CHF2CHF(g) dissociating to CHF2(g) and CHF(g), parent molecule: 1,2,2-trifluoroethyl radical
functional: r2SCAN-D4//ωB97X-D3(BJ)
remark: not checked against measurements
bond dissociation energy at 0 K: 3.83 eV

the gas-phase dissociation SiOI2 → SiI2 + O
functional: B2GP-PLYP-D3(BJ)//ωB97X-D3(BJ)
remark: not checked against measurements
bond dissociation energy at 0 K: 5.51 eV

the gas-phase dissociation GeO(OH) → GeO + OH
functional: ωB97M-V//ωB97X-D3(BJ)
remark: not checked against measurements
bond dissociation energy at 0 K: 1.61 eV

gas-phase ReH4 fragmenting into ReH3 and atomic hydrogen
functional: r2SCAN-D4//ωB97X-D3(BJ)
remark: not checked against measurements; a ground state's spin is unsure
bond dissociation energy at 0 K: 2.86 eV

the gas-phase dissociation AlCl(NMe3) → AlCl + NMe3
functional: r2SCAN-D4//ωB97X-D3(BJ)
remark: not checked against measurements
bond dissociation energy at 0 K: 0.66 eV

gas-phase dissociation InCl2(Me-amd) → InCl2 + Me-amd, Me-amd: N,N'-dimethylacetamidinato
functional: PBE0-D3(BJ)//ωB97X-D3(BJ)
remark: not checked against measurements
bond dissociation energy at 0 K: 3.35 eV

gas-phase ReF3 fragmenting into ReF2 and atomic fluorine
functional: CCSD(T)//ωB97X-D3(BJ)
remark: not checked against measurements
bond dissociation energy at 0 K: 4.49 eV

the gas-phase dissociation InMe(iBu) → In(iBu) + CH3
functional: CCSD(T)//ωB97X-D3(BJ)
remark: not checked against measurements
bond dissociation energy at 0 K: 1.09 eV

gas-phase Nb(O)H3 fragmenting into Nb(O)H2 and atomic hydrogen
functional: ωB97M-V//ωB97X-D3(BJ)
remark: not checked against measurements
bond dissociation energy at 0 K: 2.89 eV

Sr–Br bond in gas-phase SrBr
functional: B2GP-PLYP-D3(BJ)//ωB97X-D3(BJ)
remark: not checked against measurements
bond dissociation energy at 0 K: 3.73 eV

gas-phase dissociation TiEtCl2 → TiEtCl + Cl
functional: ωB97M-V//ωB97X-D3(BJ)
remark: not checked against measurements
bond dissociation energy at 0 K: 4.77 eV

the gas-phase dissociation n-C6H14 → nPr + nPr, parent molecule: hexane
functional: r2SCAN-D4//ωB97X-D3(BJ)
remark: not checked against measurements
bond dissociation energy at 0 K: 3.32 eV

gas-phase dissociation InMePh → InPh + CH3
functional: ωB97M-V//ωB97X-D3(BJ)
remark: not checked against measurements
bond dissociation energy at 0 K: 1.09 eV

the gas-phase dissociation TiCl2(NH2) → TiCl2 + NH2
functional: r2SCAN-D4//ωB97X-D3(BJ)
remark: not checked against measurements
bond dissociation energy at 0 K: 3.92 eV

gas-phase dissociation AlMeCl2 → AlMeCl + Cl
functional: CCSD(T)//ωB97X-D3(BJ)
remark: not checked against measurements
bond dissociation energy at 0 K: 5.12 eV

gas-phase dissociation Si(allyl)Me3 → SiMe3 + allyl
functional: CCSD(T)//ωB97X-D3(BJ)
remark: not checked against measurements
bond dissociation energy at 0 K: 3.31 eV

the gas-phase dissociation Ni(CO)(PMe3) → Ni(CO) + PMe3
functional: r2SCAN-D4//ωB97X-D3(BJ)
remark: not checked against measurements
bond dissociation energy at 0 K: 2.14 eV

gas-phase SeO2Cl fragmenting into SeO2 and atomic chlorine
functional: ωB97M-V//ωB97X-D3(BJ)
remark: not checked against measurements
bond dissociation energy at 0 K: 0.61 eV

gas-phase POCl3 fragmenting into POCl2 and atomic chlorine
functional: PBE0-D3(BJ)//ωB97X-D3(BJ)
remark: not checked against measurements
bond dissociation energy at 0 K: 3.62 eV

gas-phase dissociation SeH(OtBu) → SeH + OtBu
functional: CCSD(T)//ωB97X-D3(BJ)
remark: not checked against measurements
bond dissociation energy at 0 K: 2.27 eV

gas-phase CH4 fragmenting into CH3 and atomic hydrogen
functional: r2SCAN-D4//ωB97X-D3(BJ)
remark: not checked against measurements
bond dissociation energy at 0 K: 4.25 eV

gas-phase IrBr(CO) fragmenting into Ir(CO) and atomic bromine
functional: PBE0-D3(BJ)//ωB97X-D3(BJ)
remark: not checked against measurements
bond dissociation energy at 0 K: 2.98 eV

gas-phase RuI2 fragmenting into RuI and atomic iodine
functional: CCSD(T)//ωB97X-D3(BJ)
remark: not checked against measurements; includes a large, rough spin-orbit shift
bond dissociation energy at 0 K: 2.74 eV

gas-phase dissociation GaMe(OH) → Ga(OH) + CH3
functional: PBE0-D3(BJ)//ωB97X-D3(BJ)
remark: not checked against measurements
bond dissociation energy at 0 K: 0.95 eV